Calculated properties

Q: What does PBE0-D3(BJ)/SMD//B3LYP-D4 give for the oxidation of the Si-Si bond in the silicon cluster model Si(SiH$_{3}$)$_{2}$F-SiH$_{3}$ by H$_{2}$SO$_{5}$ in aqueous solution (cluster + 3 explicit waters, 1 mol dm⁻³ etchant as a preassociated complex, competing non-lowest path, single-step oxidation) (remark: this method missed its lab check)?
A: The Gibbs energy barrier at 25 °C (largest rise from the reactants or any minimum reached first) is 97.6 kJ/mol.

Q: What does DFT-HSE06 give for an antimony–arsenic defect pair (Sb$_\text{Si}$–As$_\text{Si}$) in c-Si (μ$_{tot}$(q = +1) = 1 μB, μ$_{tot}$(q = 0) = 0 μB) (remark: it has rearranged away from the named sites; the pair isn't bound at some charges)?
A: The transition level above valence band (+1/0) is 0.84 eV and the transition level below conduction band (+1/0) is 0.30 eV.